the study of a defect (r2SCAN, against HSE06's band edges) run on alpha-ZnAl2S4, interstitial H (H_i) finished: E_form (mid-gap Fermi level, growth conditions favoring the defect) = 1.91 eV
r2SCAN run on tetragonal Cs2Cu7Te2Se4 (P4mm) finished: crystal density = 6.31 g cm⁻³, energy relative to competing phases = 9 meV per atom, cohesive energy E_c = 3.35 eV atom⁻¹, total density of states (TDOS) at E_F = 0.42 per eV per atom
r2SCAN run on orthorhombic Re2AlSi3 (Amm2), interstitial H (H_i) finished: binding energy for single-H insertion = -1.88 eV, volume change on inserting one H atom = 5.3 Å^3, total magnetic moment of the cell with one extra H atom relative to the pristine cell = 0.00 Bohr magnetons
r2SCAN run on DyCuS2 (Pnma) finished: crystal density = 5.84 g cm⁻³, energy relative to competing phases = -9 meV per atom